Simulation summary

Within PBEsol on HSE06 geometries, the Sc-vacancy pair (ScAl–VN) in wurtzite aluminium nitride (charge -1, spin 1, about Cs symmetry, nucleus: N with 4 Al at 1.87 to 1.93 Å, 3.56 Å from the atom with the most spin, mean of 4 alike) is found to have an a_iso(¹⁴N) of 10.6 MHz, a nitrogen-14 anisotropic hyperfine parameter (A∥ − a)/2 of 1.15 MHz, a ¹⁴N nuclear quadrupole coupling constant of -0.17 MHz and a Voronoi atomic spin population ρ of 0.056 electrons. Within HSE06 hybrid DFT, the As-Li pair (AsN–LiGa) in wurtzite gallium mononitride (charge +1, spin 1/2, about C1 symmetry, nucleus: N with 1 Li at 1.89 Å and 3 Ga at 1.90 to 1.93 Å, 2.75 Å from the atom with the most spin) (remark: a lower, rearranged state exists) is found to have an a_iso(¹⁴N) of 25.9 MHz, a nitrogen-14 anisotropic hyperfine parameter (A∥ − a)/2 of 8.28 MHz, a ¹⁴N nuclear quadrupole coupling constant of -1.13 MHz, an asymmetry parameter of the electric-field-gradient (EFG) tensor of 0.41, a Voronoi atomic spin population ρ of 0.164 electrons and a s-orbital spin population in the atom's PAW sphere of 0.011 electrons.